NbFe3Te4 (P-43m) by PBEsol → enthalpy of formation 0.07 eV/atom
TiIr7 (Fm-3m) by r2SCAN → density of states N(E) averaged over approximately E_F ± 0.2 eV 0.683 states/eV per atom, G_H 214.5 GPa, modulus of elasticity (Hill average) 534.5 GPa, elastic tensor component C11 571.6 GPa, elastic tensor component C12 239.7 GPa, elastic tensor component C44 254.8 GPa